{"compound": "MoTi3CN", "space_group": "#38", "method": "r2SCAN meta-GGA", "density of states within about 0.2 eV of the Fermi level [states/eV per atom]": 0.489}
{"compound": "delafossite LaCuO2", "space_group": "R-3m", "system": "-1.6% biaxial strain in the (10-10) plane", "method": "HSE06 hybrid DFT", "theoretical smallest direct gap [eV]": 3.895, "energy relative to the unstrained cell [meV/atom]": 5.944, "mean in-plane stress, positive in tension [GPa]": -3.336}
{"compound": "Sc3Co2Zn", "space_group": "P4/mmm", "method": "PET-OMat-S (machine-learned potential)", "remark": "not the ground state", "energy of formation [eV/atom]": -0.37}
{"compound": "SnAuCu", "space_group": "#166", "method": "PET-OMat-S (machine-learned potential)", "elastic constant C11 [GPa]": 117.0, "elastic constant C12 [GPa]": 76.88, "elastic constant C13 [GPa]": 66.25, "elastic constant C33 [GPa]": 108.4, "elastic constant C44 [GPa]": -8.68}
{"compound": "AuPd2Fe", "space_group": "#123", "system": "spins up-up-down", "method": "DFT (PBEsol)", "mean distance to the nearest neighbour [Å]": 2.642}
{"compound": "Ni5Pd2Pt2", "space_group": "#12", "method": "PBEsol+DMFT", "largest lasting moment of a d shell in the paramagnet [μB]": 0.425, "largest instantaneous moment of a d shell [μB]": 1.057, "mass enhancement of the quasiparticles": 2.021}
{"compound": "Hg3CaSTe3", "space_group": "#38", "method": "DFT (PBEsol)", "energy of formation [eV/atom]": -0.35}
{"compound": "Ca2BaNP", "space_group": "#123", "method": "SevenNet-l3i5 (machine-learned potential)", "remark": "without LO-TO splitting", "top optical phonon [cm-1]": 332}
{"compound": "WV3CN2", "space_group": "#44", "method": "DFT (PBEsol)", "density of states within about 0.2 eV of the Fermi level [states/eV per atom]": 0.584}
{"compound": "InW3", "space_group": "#123", "method": "r2SCAN+SOC", "volume [Å³/atom]": 17.1}
{"compound": "Mg2As2O7", "space_group": "P-1", "method": "rSCAN", "hole mass (harmonic mean over directions) [m_e]": 3.979, "median energy of the optical transitions [eV]": 11.09}
{"compound": "Lu2CuN3", "space_group": "Immm", "method": "BEEF-vdW", "density of states within about 0.2 eV of the Fermi level [states/eV per atom]": 0.438}
{"compound": "ordered CdSe0.5Te0.5", "space_group": "#59", "method": "r2SCAN meta-GGA", "reflectance at 589 nm [%]": 34.71, "refractive index at 589 nm": 3.809, "extinction coefficient at 589 nm": 0.456, "refractive index at 193 nm": 1.106, "extinction coefficient at 193 nm": 1.756}
{"compound": "UPb2", "space_group": "Cmmm", "method": "PET-OMat-S (machine-learned potential)", "volume [Å³/atom]": 28.2}
{"compound": "NiRh5Fe2", "space_group": "#139", "method": "r2SCAN meta-GGA", "remark": "doubtful", "density of states within about 0.4 eV of the Fermi level [states/eV per atom]": 1.054, "largest spin moment on one atom [μB]": 3.274}
{"compound": "Tl2AsBi", "space_group": "I-42d", "method": "r2SCAN meta-GGA", "volume [Å³/atom]": 35.6}
{"compound": "ordered Mo0.75W0.25Te2", "space_group": "#44", "system": "+0.75% biaxial strain in the (010) plane", "method": "rev-vdW-DF2", "volume [Å³/atom]": 25.7}
{"compound": "Ir4Hf8As3P", "space_group": "#8", "method": "r2SCAN meta-GGA", "theoretical band gap [eV]": 0.00}
{"compound": "Ge2Ga2S5", "space_group": "#164", "system": "-2.4% biaxial strain in the (0001) plane", "method": "SCAN", "theoretical band gap [eV]": 0.00}
{"compound": "FePt2Co", "space_group": "Pmmm", "method": "vdW-DF-cx", "density of states within about 0.2 eV of the Fermi level [states/eV per atom]": 1.041, "mean Fermi velocity [10⁵ m/s]": 2.989, "spin polarisation near the Fermi level [%]": -61.99, "largest spin moment on one atom [μB]": 2.986}
{"compound": "GaZnAu6", "space_group": "#187", "method": "r2SCAN meta-GGA", "energy of formation [eV/atom]": -0.08}
{"compound": "Ni2TiLaGe2", "space_group": "#164", "system": "+3% biaxial strain in the (0001) plane", "method": "r2SCAN meta-GGA", "strain normal to the (0001) plane [%]": -2.091}
{"compound": "RuMn", "space_group": "#221", "method": "r2SCAN meta-GGA", "density of states within about 0.2 eV of the Fermi level [states/eV per atom]": 0.507, "mean Fermi velocity [10⁵ m/s]": 6.009, "spin polarisation near the Fermi level [%]": 64.34, "largest spin moment on one atom [μB]": 3.378}
{"compound": "Al3ZnNiPtZr3", "space_group": "#174", "method": "r2SCAN meta-GGA", "energy of formation [eV/atom]": -0.80}
{"compound": "Sn3S4Se2", "system": "sheet, +0.75% biaxial strain in its plane", "method": "HSE06@PBE", "electron affinity [eV]": 5.02}
{"compound": "TiSn3TeS7", "space_group": "Pm", "method": "HSE06+D3(BJ)", "density of states within about 0.4 eV of the Fermi level [states/eV per atom]": 0.092}
{"compound": "Bi2ScNaO6", "space_group": "#146", "method": "DFT (PBEsol)", "theoretical band gap [eV]": 0.70}
{"compound": "Al4Au3IrTa4", "space_group": "#38", "system": "at 10 GPa", "method": "PET-MAD-S 1.6 (machine-learned potential)", "volume [Å³/atom]": 15.4}
{"compound": "TiLiSe2", "space_group": "#166", "system": "on the lattice of LiCrSe2", "method": "DFT (PBEsol)", "net moment [μB/atom]": 0.16}
{"compound": "WInOBr4", "space_group": "C2/m", "system": "-4.5% biaxial strain in the (100) plane", "method": "rev-vdW-DF2", "volume [Å³/atom]": 24.3}
{"compound": "quaternary Heusler CoFeCrGe", "space_group": "#216", "method": "DFT-LDA", "elastic constant C12 [GPa]": 250.8, "elastic constant C44 [GPa]": 139.0, "largest spin moment on one atom [μB]": 1.581, "magnetocrystalline anisotropy (positive for an easy axis) [meV/atom]": 0.000, "magnetocrystalline anisotropy per volume (positive for an easy axis) [MJ/m³]": 0.000, "orbital moment of the most magnetic element [μB]": -0.007}
{"compound": "Ni2PtRu7", "space_group": "#156", "method": "PET-OMat-S (machine-learned potential)", "energy of formation [eV/atom]": 0.07}